r2SCAN+rVV10 gives the reaction H* + H* → H2(g) (recombinative desorption) at two neighbouring atoms of a step's edge (Ge-H and Ge-H) on H-terminated Si(001)-(2×1) with nonrebonded SB steps (slab model with a 4.73 nm² lateral cell) (remark: not checked against measurements; a state with two lone dangling bonds may have a lower, spin-polarized form; includes a rearrangement after desorption; its electronic state is in doubt) a desorption energy of the gaseous product of -0.14 eV.

B2GP-PLYP-D3(BJ)//ωB97X-D3(BJ) gives the gas-phase dissociative electron attachment e⁻ + CHF=CF → C2HF + F⁻ (parent molecule: 1,2-difluorovinyl radical) (remark: not checked against measurements) an Eth (thermochemical, 0 K) of -1.09 eV.

PBEsol ΔSCF on r2SCAN geometries predicts that a defect pair of hydrogen at an interstitial site and an oxygen self-interstitial in cubic yttrium oxide in Ia-3, no. 206 (charge +1, atom: O with 1 H at 0.99 Å, 4 Y at 2.37 to 2.81 Å and 1 O at 2.72 Å, 1.0 Å from the defect) (remark: such values missed their lab check) has an O 1s BE shift vs. pristine crystal of 2.42 eV.

transition-state theory on r2SCAN+rVV10 gives the reaction Si-O + NH3 → Si-NH2 + H-O of one molecule with one Si-O bond in amorphous Si2N2O (at one 1.67 Å bond picked for a low product, with the attacked Si bonded to 2 O and 2 N, and the leaving O to 2 Si at an angle of 89° to the bond) (remark: not checked against measurements; a learned potential made the glass; may be several orders of magnitude too high; a higher saddle may lie on the way; no tunnelling or back reaction) a lg k at 25 °C (rate constant k in s⁻¹, reactant molecule already beside the bond) of -17.0 and a base-10 logarithm of the per-bond reaction rate in s⁻¹ under equilibrium with the gas phase (p = 1 bar, T = 25 °C) of -36.4.

transition-state theory on HSE06-D3(BJ)//r2SCAN+rVV10 gives the reaction Si-H* + AlMe2Cl → Si-AlMeCl* + CH4 (ligand exchange on a hydrogen-ended surface) on H/Si(100)-(2×1) with one H at each end of every dimer (simulation box cross-sectional area: 1.18 nm2) (remark: not checked against measurements) a log10(kf/s⁻¹) at 300 °C starting from the adsorbed pre-reaction complex of 1.9 and a log10(kf/s⁻¹) at 400 °C starting from the adsorbed pre-reaction complex of 3.4.

harmonic transition-state theory on rev-vdW-DF2 gives the elementary step SiHF* → SiH* + F* on the Si termination of C54-TiSi2(111) at 17.6 nm⁻² Si precoverage (slab area 1.36 × 10⁻¹⁴ cm² per cell) (remark: this method missed its lab check on clean surfaces' barriers; the surface itself rearranges; the layer rearranges into a lower form than its reference; an adsorbed state may be short-lived; the layer has a lower arrangement that the search missed; the search may have missed a lower arrangement of the layer) a log10 of the site-normalized backward rate constant in s⁻¹ at unit coverages, 300 °C of 3.5.

LAK on r2SCAN geometries gives an O atom (bonded to 3 Zn; 2.96 Å from the defect) at an O vacancy holding one H (charge +1; as H on metal; the missing O was bonded to 1 In, 1 Ga and 1 Zn; nearest metals Zn at 1.8 Å, In at 2.0 Å, Ga at 2.8 Å, Zn at 3.0 Å and Zn at 3.3 Å) in low-density amorphous InGaZnO4 (5.24 g/cm³) (remark: such values missed their lab check; a learned potential made the glass; the structure isn't a minimum in HSE06; the sign means little, as η is near 1) a NQCC C_Q for ¹⁷O of -2.89 MHz.

PBEsol predicts that a coherent epitaxial Mo layer on a one-monolayer-thick WSe2 sheet (remark: the same calculation in r2SCAN+rVV10 missed its lab check on wetting) has a ΔEf (ML 1) per atom vs. unstrained bulk metal, negative for wetting of 3.56 eV, an energy per atom to add ML 2, referenced to strain-free bulk metal of -0.67 eV, an energy per atom to add ML 3, referenced to strain-free bulk metal of 1.27 eV, a γ(1 ML/substrate) − γ(bare substrate), with μ_metal = E_bulk of 6.15 J/m² and an energy released per atom on forming the first monolayer from free gas-phase atoms (positive if exothermic) of 3.56 eV.

PBE0-D3(BJ)//ωB97X-D3(BJ) gives the gas-phase dissociative electron attachment e⁻ + Co(allyl)(CO)2 → Co(CO)2 + allyl⁻ (remark: not checked against measurements) an Eth (thermochemical, 0 K) of 2.04 eV.

r2SCAN+rVV10 gives the reaction Ru(chd)(CO)3 → Ru(chd)(CO)2* + CO (Ru(chd)(CO)3 = tricarbonyl(1,3-cyclohexadiene)ruthenium) on H/O/TiN(111) with a full O layer on the next-layer N sites and an H:O ratio of 1:3, H sitting on O (0.93 nm² of surface per supercell) (remark: this method missed its lab check on barriers) an activation energy from the adsorbed state of 1.72 eV and a TS energy relative to separated reactants of 0.82 eV.

LAK + a Boltzmann-Landauer line model predicts that a polycrystalline fcc Al interconnect line with no liner (trench depth = 2 × width, 295 K, diffuse wall scattering, grains as long as the line is wide) (remark: not checked against measurements; some of the line model's inputs missed their lab checks) has a normalized line resistance R/L for a 8 nm trench width of 947 Ω/μm, a normalized line resistance R/L for a 10 nm trench width of 507 Ω/μm, a normalized line resistance R/L for a 15 nm trench width of 166 Ω/μm, a normalized line resistance R/L for a 20 nm trench width of 76.7 Ω/μm and a normalized line resistance R/L for a 50 nm trench width of 7.43 Ω/μm.

r2SCAN+rVV10 gives a free-standing (110) film of 6 cation layers cut from tetragonal (P42/nmc) Hf0.5Zr0.5O2 (indexed on a 3.6 × 3.6 × 5.2 Å cell, Hf and Zr in alternate planes, with 1 NH3 taken up on each face per 26 Å² cell) (remark: not checked against measurements; it may have no barrier to the lower form; only metastable) an average bond length d_avg in cation layer 1 from the surface (mean of both sides of the slab) of 2.129 Å, an average bond length d_avg in cation layer 2 from the surface (mean of both sides of the slab) of 2.162 Å and an average bond length d_avg in cation layer 3 from the surface (mean of both sides of the slab) of 2.135 Å.

ωB97M-V//ωB97X-D3(BJ) gives the reactant complex of the gas-phase protolysis Rh(acac)(cod) + HCOOH → Rh(HCOO)(cod) + Hacac (singlet; Hacac: acetylacetone (enol), acac: acetylacetonate, cod: 1,5-cyclooctadiene) (remark: not checked against measurements) a H(298 K) − ΣH(free reactants, 298 K) of -40.2 kJ/mol.

PBEsol gives perovskite CaHfO3 ((001) film at +3% biaxial strain, space group P21/m, pseudocubic axes a ≤ b, single domain at 0 K and fixed strain) (remark: not checked against measurements) an avg. static dielectric constant κ of 68.5, an out-of-plane static κ of 23.4, a static relative permittivity along the a axis of 49.2, a static relative permittivity along the b axis of 133 and a static relative permittivity along the c axis of 23.3.

scalar-relativistic r2SCAN predicts that an isolated pair of neutral Se and Ru atoms (lowest electronic state found) has an excitation energy from the lowest to the next electron configuration found at 1 Å of 0.73 eV, an excitation energy from the lowest to the next electron configuration found at 1.1 Å of 0.03 eV, an excitation energy from the lowest to the next electron configuration found at 1.2 Å of 0.08 eV, an excitation energy from the lowest to the next electron configuration found at 1.3 Å of 0.34 eV, an excitation energy from the lowest to the next electron configuration found at 1.4 Å of 0.49 eV and an excitation energy from the lowest to the next electron configuration found at 1.5 Å of 0.42 eV.

r²SCAN predicts that wurtzite AlN alloyed with Sc at 27.1% of the cation sites (fully relaxed Al35Sc13N48 supercell, one special quasi-random structure) (remark: the same calculation in r2SCAN+rVV10 missed its lab check) has an optical dielectric constant normal to the c-axis of 4.82 and a high-frequency dielectric constant parallel to the c axis of 5.03.

B2GP-PLYP-D3(BJ)//ωB97X-D3(BJ) predicts that the gas-phase dissociative electron attachment e⁻ + Ag(dmae) → Ag⁻ + dmae (dmae: 2-dimethylaminoethoxo) (remark: not checked against measurements) has an Eth (thermochemical, 0 K) of 1.14 eV.

r²SCAN predicts that a vacancy of Al next to a vacancy of N in wurtzite AlN in P63mc (in its lowest form at each charge) (remark: not checked against measurements) has a defect relaxation volume for q = 0 of 8.1 Å3, a slope of the defect formation energy versus biaxial strain in the (001) plane (tensile positive) for charge state 0 of -214 meV/%, a dE_f/dε for uniaxial stress ∥ [100] (ε > 0 in tension, q = 0, min. over orientations) of -95 meV/% and a rate of change of the formation energy with uniaxial-stress tensile strain along [100], q = 0, highest value over orientations of -67 meV/%.

PBE0-D3(BJ)/SMD//B3LYP-D4 with no outer waters predicts that the aqueous conversion of [Bi(C2H3N3)(H2O)7]³⁺ (square antiprismatic, singlet, ligand bound by 1 ring N, protonated at ring N) to [Bi(C2H3N3)(H2O)6]³⁺ (pentagonal bipyramidal, singlet, ligand bound by 1 ring N, protonated at ring N) (balanced by liquid water; ligand, in any protonation state: 1,2,4-triazole) (remark: not checked against measurements) has a Gibbs energy change under standard-state conditions at 25 °C of 13.3 kJ/mol.

r2SCAN+rVV10 predicts that a free-standing brookite TiO2(001) slab with 6 cation layers (indices for (a, b, c) = (9.2, 5.4, 5.1) Å, 5 HF(ads) per 50 Å² on each side) (remark: not checked against measurements; some molecules are loosely bound and turn easily; sensitive to the arrangement of H; the k-mesh can miss a band edge) has an electron affinity from the bulk CBM, averaged over both surfaces of 4.98 eV.

rev-vdW-DF2//r2SCAN+rVV10 gives O3 on the silanol-free α-quartz SiO2(0001) surface terminated by Si–O–Si bridges (molecularly adsorbed at 0.70 per nm²) (remark: not checked against measurements) an adsorbate binding energy Eb (more negative = stronger binding) of -0.18 eV.

r²SCAN gives Cl at the coincidence interface of Cu(001) with TiN(001) (one solute atom per 0.83 nm², matched at 13:9 surface cells, rotated by 33.7°, TiN strained by 1.5% and 1.5%) (remark: this method missed its lab check; an idealized interface, with no sites tried inside the TiN; a lower, rearranged form on a fracture surface isn't counted; a lower, rearranged form isn't counted) a ΔW_sep per solute atom (Rice-Wang), solute on the TiN fracture surface, negative for embrittlement of -2.49 eV and a solute-induced change in the work of separation per unit area, with the solute left on the TiN fracture surface of -0.48 J/m².

PBE0-D3(BJ)//ωB97X-D3(BJ) predicts that gas-phase formation of a rearranged SiH3O⁺ ion via e⁻ + ZnCl(OSiH3) → ZnCl + SiH3O⁺ + 2e⁻ (remark: not checked against measurements) has an Eth (thermochemical, 0 K) of 10.46 eV.

CCSD(T)//ωB97X-D3(BJ) gives the gas-phase dissociation nBuOH → CH3CH2CH2CH2O + H (parent molecule: 1-butanol) (remark: not checked against measurements) a ΔE_diss(0 K) of 4.43 eV.